DFT results

Within DFT-r2SCAN, IrLa6Te2 in P31m is found to have a DOS near EF (about ±0.4 eV) of 0.988 states/eV per atom.
Within HSE03, the neutral v_Si defect (next to 6 Ti) in C4MoSi2Ti5 in P3m1 (48-atom cell) is found to have a DOS near EF (about ±0.4 eV) of 0.312 states/eV per atom.